1. reaction MoCp(CO)2(NO)* → Mo(CO)2(NO)* + (Cp)* on Mo(110) precovered with 1.7 (Cp) per nm², surface cell area 1.75 nm²: harmonic transition-state theory on rev-vdW-DF2 (remark: this method missed its lab check on clean surfaces' barriers; the barrier may be too high, as the path starts above the reactants' lowest state; may be too fast, as any rise to the separated fragments isn't counted) decadic logarithm of the reactive sticking coefficient at 300 °C in the absence of blocking by the layer 0.0
2. the reaction N2H4* → 2 NH2* on Ru(0001) precovered with 11.8 O per nm², 1.02 nm² cell: harmonic transition-state theory on r2SCAN+rVV10//rev-vdW-DF2 (remark: the same calculation in rev-vdW-DF2 missed its lab check on clean surfaces' barriers; the layer rearranges into a higher form than its reference, and a lower one may exist; any barrier to entering the layer is left out) decadic logarithm of the reactive sticking coefficient at 300 °C in the absence of blocking by the layer 0.0